Task: estimate the r²SCAN with HSE06 band edges result for Zr on AlN(10-10) (remark: this method failed its lab check).
Answer: electron barrier height 2.54 eV and hole barrier height 3.07 eV

Task: estimate the r²SCAN+rVV10 result for an Im-3m Cs(100)/Pm-3m BaZrO3(100) stack (remark: this method failed a lab check: work of separation).
Answer: work per unit area to separate the interface into two free surfaces 0.42 J/m^2